{"formula": "orthorhombic SrCu2Ge2O7", "sg": "Pnma, orthorhombic", "xc": "r2SCAN+U", "enthalpy of formation [eV per atom]": -1.83}
{"formula": "Ba3Al6Si2O16", "sg": "C2", "xc": "r2SCAN", "enthalpy of formation [eV per atom]": -3.27}
{"formula": "orthorhombic Ti2PoO6", "sg": "Pbcn, orthorhombic", "xc": "r2SCANh", "enthalpy of formation [eV per atom]": -2.59}
{"formula": "Mg3Se4", "sg": "P-3m1", "xc": "r2SCAN+rVV10", "enthalpy of formation [eV per atom]": -1.19}
{"formula": "rhombohedral CsSiI3", "sg": "R3m, rhombohedral", "xc": "r2SCAN+rVV10", "enthalpy of formation [eV per atom]": -0.81}
{"formula": "cubic Ni(NO3)2", "sg": "Pa-3, cubic", "xc": "r2SCAN+U", "enthalpy of formation [eV per atom]": -0.60, "observed": "Ni(NO3)2 (phase not stated): formation enthalpy = -428 kJ/mol"}
{"formula": "tetragonal Pt2Ag4Zn", "sg": "I4/mmm, tetragonal", "xc": "r2SCAN", "enthalpy of formation [eV per atom]": -0.20}
{"formula": "triclinic Hg2Mo2O7", "sg": "P-1, triclinic", "xc": "r2SCAN", "enthalpy of formation [eV per atom]": -1.64}
{"formula": "tetragonal ReAlGe", "sg": "P4/nmm, tetragonal", "xc": "r2SCAN", "enthalpy of formation [eV per atom]": -0.23}
{"formula": "hexagonal ScTi2B2N2", "sg": "P63/mmc, hexagonal", "xc": "r2SCAN", "enthalpy of formation [eV per atom]": -1.61}
{"formula": "monoclinic K2CuCdSiAs3", "sg": "Pm, monoclinic", "xc": "r2SCAN+rVV10", "enthalpy of formation [eV per atom]": -0.28}
{"formula": "monoclinic ZnSiSe3", "sg": "Cm, monoclinic", "xc": "r2SCAN+rVV10", "enthalpy of formation [eV per atom]": -0.56}